With r2SCAN meta-GGA, we obtain for Ta2W (I4/mmm) a density of states at the Fermi level of 0.89 per eV per atom.
Calculations on TlCoMnSe3 (P2_1/m) with r2SCAN meta-GGA yield a density of states at the Fermi level of 0.16 per eV per atom.
Calculations on AgAl3 (R-3m) with r2SCAN meta-GGA yield a density of states at the Fermi level of 0.32 per eV per atom.
Calculations on Ta4Nb3Mo4 (C2/m) with r2SCAN meta-GGA yield a density of states at the Fermi level of 0.83 per eV per atom.
With r2SCAN meta-GGA, we obtain for ScNbP (Pnma) a density of states at the Fermi level of 0.42 per eV per atom.
Calculations on CaPd3 (I4/mmm) with r2SCAN meta-GGA yield a density of states at the Fermi level of 0.65 per eV per atom.
Calculations on CaCoP (P2_13) with r2SCAN meta-GGA yield a density of states at the Fermi level of 0.27 per eV per atom.
With r2SCAN+U, we obtain for CuIrTeO6 (C2/c) a density of states at the Fermi level of 0.30 per eV per atom.
Calculations on W2Co21B6 (Fm-3m) with r2SCAN meta-GGA yield a density of states at the Fermi level of 0.76 per eV per atom.
Calculations on LaCu2Sn (P63/mmc) with r2SCAN meta-GGA yield a density of states at the Fermi level of 0.86 per eV per atom.
Calculations on BaZn2GaSn (I4mm) with r2SCAN meta-GGA yield a density of states at the Fermi level of 0.33 per eV per atom.
Calculations on SrNi4P3 (P4/mmm) with r2SCAN meta-GGA yield a density of states at the Fermi level of 0.60 per eV per atom.
Calculations on NaAc4Co3O12 (Im-3) with r2SCAN+U yield a density of states at the Fermi level of 0.088 per eV per atom.
Calculations on LaIrC2 (Cc) with r2SCAN meta-GGA yield a density of states at the Fermi level of 0.15 per eV per atom.
With r2SCAN meta-GGA, we obtain for La10RuAl3 (P6_3/mmc) a density of states at the Fermi level of 0.94 per eV per atom.
With r2SCAN meta-GGA, we obtain for Ag3Zn2 (Immm) a density of states at the Fermi level of 0.25 per eV per atom.